DFT results

Crystal & Symmetry & Functional & Remark & Formation energy [eV atom⁻¹] & experimental value \\
\hline
CrZrN$_2$ & P-6 & DFT-PBEsol & doubtful & -0.9 & - \\
Ga$_2$NiS$_2$Se$_2$ & C2 & SevenNet-l3i5 (machine-learned potential) & - & -0.5 & - \\
Cd$_3$SeTe$_2$ & P3m1 & PBE+D3(BJ) & - & -0.4 & - \\
ZnSiO$_3$ & Pbcm & SevenNet-l3i5 (machine-learned potential) & - & -2.2 & ZnSiO3 (phase not stated): formation enthalpy -1260 kJ/mol (298 K) \\